Computed values

Compound	Case	Theory	Least positive Hirshfeld partial charge among the chlorine atoms [e]	Maximum Cl partial atomic charge (Hirshfeld) [e]	Lowest Hirshfeld spin population on a single Cl atom	Maximum Hirshfeld atomic spin population for Cl
gaseous CHCl=CHCl⁻	doublet, much stretched, anion of: (Z)-1,2-dichloroethylene	ωB97X-D3(BJ)	-0.62	-0.19	0.11	0.29